Computed values

- tetragonal GaAlRu2 [P4/mmm]: hybrid DFT (HSE06) cell volume per atom 13 Å³/atom
- montroydite (mercury(II) oxide), biaxially strained by -2% in the (001) plane: HISS computed E_g^dir 3.742 eV
- RbIrS2 [P-3m1]: r2SCAN+SOC computed bandgap energy 1.6 eV
- La2Br4ICl [Amm2], at 1 GPa: hybrid DFT (HSE06) computed E_g^dir 3.334 eV